{"compound": "Ta2ZrNbN4", "space_group": "Pmm2", "system": "on the lattice of HfZrTa2N4", "method": "DFT (PBEsol)", "phonon-limited resistivity at 300 K [μΩ cm]": 23.6}
{"compound": "NiIrLa", "space_group": "P-6m2", "method": "DFT (PBEsol)", "remark": "doubtful", "phonon-limited resistivity at 300 K [μΩ cm]": 39.5}